Calculated properties

compound & system & theory & mean bond length from Zr to the ligand's O [Å] & mean bond length from Zr to hydroxide [Å] & mean bond length from Zr to water [Å] & number of hydrogen bonds donated to the outer waters & number of hydrogen bonds accepted from the outer waters \\
\hline
[Zr(NO$_{3}$)(OH)$_{3}$(H$_{2}$O)$_{2}$] dissolved in water & octahedral, singlet, ligand bound by 1 O; ligand, in any protonation state: nitrate & B3LYP-D4/C-PCM with 12 explicit outer waters & 2.319 & 1.989 & 2.322 & 6 & 7 \\
[Zr(H$_{2}$PO$_{2}$)(OH)$_{3}$(H$_{2}$O)$_{2}$] dissolved in water & octahedral, singlet, ligand bound by 1 O; ligand, in any protonation state: hypophosphite & B3LYP-D4/C-PCM with 12 explicit outer waters & 2.132 & 2.024 & 2.290 & 4 & 5 \\